Simulation summary

Task: estimate the revPBE result for magnesium metasilicate (MgSiO3) [C2/m].
Answer: mean electron mass 0.37 m_e

Task: estimate the GGA-PBEsol result for ordered SnTe0.5S1.5 [C2].
Answer: mean electron mass 0.24 m_e

Q: What does DFT-LDA give for 2H-aluminum phosphide?
A: The mean electron mass is 0.32 m_e.

Task: estimate the GGA-PBE result for yttrium niobate (YNbO4) [P2/c].
Answer: mean electron mass 1.81 m_e